Within r²SCAN+rVV10 shifted to the HSE06 gap, orthorhombic NH4BF4 (space group Pnma, No. 62) is found to have a photon energy hν at the 1 per micron onset of direct absorption of 10.95 eV, a computed absorption edge offset above Eg of 0.64 eV, a photon energy hν at the 10 per micron onset of direct absorption of 11.31 eV, an α_dir(589 nm) of 0.00 per μm and an ideal solar cell efficiency for a 0.5 μm thick absorber with direct absorption only of 0.0 %.
tetragonal FeTaNbO6 (space group P42nm, No. 102) was studied in r²SCAN+U, where its avg. Bader charge (Fe) equals 1.55 e, its avg. Bader charge (Ta) equals 3.05 e, its avg. Bader charge (Nb) equals 2.91 e and its avg. Bader charge (O) equals -1.25 e.